At the rev-vdW-DF2 level, Ga on N's site in free-standing monolayer h-BN (remark: depends on the cell's size; a lower bound, as the guest's own compounds aren't counted; not checked against measurements) shows a formation energy when neutral (B-rich, with Ga from solid Ga) of 5.77 eV and a formation energy when neutral (N-rich, with Ga from solid Ga) of 8.32 eV.

According to r2SCAN+rVV10, free-standing 2H-WS₂ monolayer with Sn at the W site (remark: not checked against measurements) has a formation energy when neutral (from α-Sn and bcc W) of 5.31 eV.

At the r2SCAN+rVV10 level, Ta on W's site beside O on Se's site in free-standing monolayer 2H-WSe2 (remark: not checked against measurements) shows a formation energy when neutral (from bcc Ta, O2 gas, bcc W and solid Se) of -2.78 eV.

At the r2SCAN+rVV10 level, CH2 on S's site in free-standing monolayer 2H-MoS2 (remark: not checked against measurements) shows a formation energy when neutral (from graphite, H2 gas and α-S) of 2.17 eV.

At the rev-vdW-DF2 level, Ta_Mo–H_ad complex in free-standing monolayer 2H-MoSe₂ (remark: the same atoms are lower as another defect; a lower bound, as the guest's own compounds aren't counted; not checked against measurements) shows a formation energy when neutral (Mo-rich, with Ta from bcc Ta and H from H2 gas) of 0.32 eV and a formation energy when neutral (Se-rich, with Ta from bcc Ta and H from H2 gas) of -1.53 eV.

At the HSE06 level, substitutional V on the Mo site next to a vacancy of Te in a freestanding 2H-MoTe₂ monolayer (remark: a hybrid suits the metal reservoir poorly; not checked against measurements) shows a formation energy when neutral (from bcc V, bcc Mo and solid Te) of 2.22 eV.